Computed values

At the DFT-r2SCAN level, V_O near the SiO2/4H-SiC(11-20) interface (at a depth of 1.7 Å in amorphous SiO2 from interface 2, 2-fold coordinated by Si) (remark: one site in one model; one charge is only metastable; the carrier is trapped on other atoms nearby; the defect moves or rebonds away from this site; the same calculation in HSE06 missed its lab check) shows a position of the -1/-2 charge transition level relative to the valence-band maximum of 4H-SiC of 3.32 eV.
At the r²SCAN+rVV10 level, a Si atom (in C3H7ClSi; bonded to C and Cl, and to O and Ru of the surface) of reacted Si(nPr)Cl3 (split into C3H7ClSi (on O and Ru) and 2 × Cl (on Ru)) on (0001) face of ruthenium with 25% of its hcp hollows filled by oxygen in a 2×2 superstructure (adsorption density 0.99 nm⁻²) (remark: other products may be lower) shows an internuclear distance of the silicon-carbon bond of 1.86 Å, an internuclear distance of the silicon-chlorine bond of 2.25 Å, a Si(adsorbate)-O(surface) bond distance of 1.67 Å, a Si(adsorbate)-Ru(surface) bond distance of 2.35 Å and a vertical distance above the highest heavy atom of the adsorbate-free surface of 0.9 Å.
According to DFT-r2SCAN, a vacancy of O next to a vacancy of O in Si2N2O [Cmc21] (charge +2, atom: Si with 3 N at 1.75 to 1.77 Å, 1.4 Å from the defect) (remark: the vacancy's electrons may be shared out unevenly) has a QTAIM atomic charge of Si in the ground state of 2.30 e and a Δq_Bader(Si) relative to the pristine bulk of -0.83 e.
According to transition-state theory on HSE06-D3(BJ)//r²SCAN+rVV10, the reaction N-H* + MoO2Cl2 → N-MoO2Cl* + HCl at a full inhibitor layer of pivalic acid (bound by tBuCOOH + NH2* → C5H9O2* + NH3; 3.4 per nm²) on amorphous Si3N4 surface with 4.3 NH2 nm⁻² and 4.3 NH nm⁻² (10 Pa gas pressure, 1.16 nm² cell) (remark: not checked against measurements; from a constrained structure, not a true saddle; its edge-sharing tetrahedra may be unusually reactive; one patch of a glass that a learned potential made; the final products' energy is unknown; the slab has a lower form; with estimated vibrations) has a log₁₀ of the net reaction rate per surface site (s⁻¹) at 250 °C, side reactions ignored of -30.0, a log₁₀ of the net reaction rate per surface site (s⁻¹) at 400 °C, side reactions ignored of -23.3 and a log₁₀ of the net reaction rate per surface site (s⁻¹) at 550 °C, side reactions ignored of -19.1.
According to DFT-r2SCAN, an O vacancy in amorphous In-Ga oxide (In:Ga = 1:5) (180-atom sample no. 4, Fermi level at the conduction band minimum, against ½O2) (remark: a learned potential made the glass; not checked against measurements; corrected for the glass's own relaxation) has a formation energy at the most stable site in charge state +2 of 2.79 eV.
According to a collision-limit estimate on ωB97M-V//PBE0-D3(BJ), the gas-phase reaction ScCl2(SH) → ScCl2 + SH (remark: not checked against measurements) has a log10(k∞,max/s⁻¹) at 200 °C of -23.9, a log10(k∞,max/s⁻¹) at 300 °C of -16.7 and a log10(k∞,max/s⁻¹) at 400 °C of -11.7.
At the DFT-r2SCAN level, Sn diffusion via vacancies in ruthenium aluminide [No. 221] (on the Ru sublattice, in a pair with one Ru vacancy) (remark: not checked against measurements; may not be converged with the cell's size) shows a solute–vacancy binding energy (positive = attractive) of 0.25 eV.
At the r²SCAN+rVV10 level, the reaction Si-F + H2O → Si-OH + HF of one molecule with one Si-F bond in amorphous Si36F8O68 representing fluorosilicate glass (SiOF) with 7 at.% F (at one 1.58 Å bond picked as typical, with the attacked Si bonded to F at 1.58, O at 1.60, O at 1.61 and O at 1.61 Å, and the leaving F to 1 Si, at the transition state) (remark: the glass is a bond-switching model) shows a Bader charge on Si at the site of attack of 3.27 e, a Bader effective charge of the departing F atom of -0.80 e, a Bader effective charge of the O atom originating from the molecule of -1.39 e and a Bader charge on the transferred H atom of 0.69 e.
At the r²SCAN+rVV10//rev-vdW-DF2 level, the reaction CHNH* → CH* + NH* on Si/Ti-terminated C54-TiSi2(131) (axes a < b < c) (remark: not checked against measurements) shows a ΔE of reaction with adsorbates at infinite separation of -1.21 eV.
According to r²SCAN+rVV10//rev-vdW-DF2, loss of one I atom from adsorbed SiIN(CH3)2 to the surface, forming SiN(CH3)2* and I*, on Si-terminated TaSi2(10-12) (remark: not checked against measurements; the surface itself rearranges) has a ΔE of reaction with adsorbates at infinite separation of -0.36 eV.
According to rev-vdW-DF2, H2 on Al/Sc-terminated Al3Sc(111) in the presence of preadsorbed hydrogen (10.3 × 10¹⁴ atoms/cm²) (supercell area of 1.16 nm²) has a shortest H–Sc bond length between adsorbate and surface of 2.21 Å and a length of the H–H bond in the adsorbed state of 0.78 Å.
According to HSE06-D3(BJ)//r²SCAN+rVV10, the reaction O-H* + Ru(PhEt)(Et-chd) → O-Ru(PhEt)(Et-chd·H)* (Ru(PhEt)(Et-chd) = (1-ethyl-1,4-cyclohexadiene)(ethylbenzene)ruthenium) at a full inhibitor layer of trimethoxy(propyl)silane (bound by Si(nPr)(OMe)3 + H* → SiC5H13O2* + CH4O; 2.8 per nm²), less one molecule per cell, on amorphous SiO2 with 4.1 OH per 100 Å² of surface (surface cell area 1.45 nm²) (remark: not checked against measurements; one patch of a glass that a learned potential made; the slab has a lower form) has a reaction energy with the products still adsorbed, referenced to the separated reactants of 0.21 eV.
According to ωB97M-V/C-PCM//B3LYP-D4, the reaction in water of the NH2O⁻ anion with the silicon nitride model compound SiF3-NHSiH3 to break the Si–N bond (3 additional explicit water molecules, 1 M etchant, associative mechanism) (remark: this method missed its lab check; in ωB97M-V/SMD it lies below a neighboring minimum, so is no barrier from that side) has a Gibbs free energy change at 25 °C from the separated reactants to transition state 4 (H-transfer step) of -41.8 kJ mol⁻¹ and a Gibbs energy change from the isolated reactants to the fifth transition state (H transfer) at 25 °C of -56.4 kJ mol⁻¹.
According to HSE06 + Boltzmann transport with a constant mean free path, In2NiY [No. 63] (relaxed using the r2SCAN functional, a the shortest axis and b the longest) (remark: the same calculation in r2SCAN missed its lab check) has a weak-field ordinary Hall coefficient at 295 K with the magnetic field along the a axis of 2.93 ×10⁻¹⁰ m³/C, an ordinary Hall coefficient R_0 at 295 K in a weak field parallel to b (negative for electron-like carriers) of 4.98 ×10⁻¹⁰ m³/C, an ordinary weak-field Hall coefficient at 295 K with the field along the c axis (negative for electron-like carriers) of 2.86 ×10⁻¹⁰ m³/C and a directionally averaged low-field Hall coefficient R_0 at T = 295 K of 3.59 ×10⁻¹⁰ m³/C.
According to HSE06-D3(BJ) on r²SCAN+rVV10 geometries, one He atom on free-standing pristine monolayer 1T-HfS2 (remark: r2SCAN+rVV10 missed its lab check on the few such cases measured; bonds of the sheet break open; partly strain, at r2SCAN+rVV10's lattice constant) has a permeation transition-state energy relative to the gas phase of 3.49 eV and a through-plane migration barrier (physisorbed state → TS) of 3.51 eV.
According to ωB97X-D3(BJ), gaseous InH2(NH3) (name: amminedihydridoindium) has a zero-point vibrational energy of 1.324 eV, a harmonic frequency of the softest vibrational mode of 66 1/cm and a highest harmonic vibrational frequency of 3635 1/cm.